First-principles data

ScZnGaO4 [Imma], point defect Cd_Ga, substituted fraction x = 1/4 by PET-OMat-S (machine-learned potential) => substitutional energy 3.48 eV
K3H2F [Immm], point defect O_F, substituted fraction x = 1/5 by vdW-DF-cx => M_tot per cell 0.997 μ_B, largest on-site spin moment 0.617 μ_B
HgGeSe [P3m1], point defect Zn_Hg, substituted fraction x = 1/9 by HSE06 => DOS near EF (about ±0.4 eV) 0.151 states/eV per atom
α-V2O5, point defect Cu_V, substituted fraction x = 1/8 by r2SCAN (remark: doubtful: it includes the strain energy of another functional's geometry) => substitutional energy 10.27 eV
MgCrGaS4 [Imma], Br substituting for S (next to 1 Cr, 2 Ga and 1 Mg), 1 in 16 by PBEsol => largest on-site spin moment 2.637 μ_B
Ag2MnSnS4 [I-42m], Pb substituting for Sn, 1 in 4 by PBEsol+DMFT => largest screened d-shell local moment in the paramagnetic phase 4.404 μ_B, highest instantaneous on-site magnetic moment of the d electrons 4.458 μ_B
Ti5Cu2Ni [I4/mmm] by PBEsol => atomic volume 14.2 Å^3/atom
Na3TeF [Pm-3m], point defect S_Te, substituted fraction x = 1/8 by MS-PBEl => median optical excitation energy 6.134 eV
Fe2Al3Si [Fd-3m], point defect Ga_Fe, substituted fraction x = 1/8 by r2SCAN => a-axis length 10.75 Å, average distance from the dopant site to its 12 nearest neighbors 2.607 Å, change in average atomic volume 2.425 %
Li2YLuS4 [I-4m2] by LDA => orientationally averaged effective hole mass (harmonic average) 0.516 m_0, excess enthalpy over a mechanical mixture of I41/amd LiLuS2 and I41/amd LiYS2 2.218 meV atom⁻¹
HfFeGe [P4/nmm], (001) face, film 18.7 angstroms in thickness by HSE06 => electron work function 3.73 eV
Co5Si [P4/mmm], (101) face, film 5.0 angstroms in thickness by LDA => electron work function 4.56 eV